First-principles data

Formula, Space group, Theory, Average volume per atom [Å³/atom]
Co5Ni, C2/m, DFT-r2SCAN, 10.7